Simulation summary

DFT-PBE gives vacancy-ordered double perovskite Cl6Cs2Ti(111) (11.8 Å thick film) an electron affinity of 4.27 eV.
SevenNet-l3i5+D3(BJ) (machine-learned potential) predicts that a neutral arsenic-on-aluminum antisite defect (site 2 of 4) in ordered Ga0.2Al0.8As0.6Sb0.4 (Cm) (30 atoms per supercell, pure elements as reference) has a defect formation energy of 1.42 eV.